When an As dangling bond (backed by two Ga and one As) with added OH near the interface of Al2O3 on As-terminated GaAs(001) (1.2 Å into the GaAs from interface 2, the lower As-terminated (001) face of GaAs against Al2O3) is calculated with TASK (remark: one site in one model; one charge is only metastable; a lower structure may be missing; the passivant also bonds to other atoms; the passivant doesn't stay bonded at the defect; the defect moves or rebonds away from this site; a nearby site is lower; a lower state of another sort isn't counted; its depth differs with its charge; the same calculation in HSE06 missed its lab check), the (-1/-2) charge transition level above the VBM of GaAs is -1.54 eV.

When an As vacancy near the interface of Al0.25Ga0.75As strained in-plane to the GaAs(001) lattice (0.7 Å from interface 1 on the GaAs side, site with 4 Ga neighbors) is calculated with r2SCAN (remark: one site in one model; one charge is only metastable; the same calculation in HSE06 missed its lab check), the (+3/+2) charge transition level above the VBM of GaAs is -0.17 eV, the (+3/+1) charge transition level above the VBM of GaAs is -0.29 eV and the (+2/+1) charge transition level above the VBM of GaAs is -0.41 eV.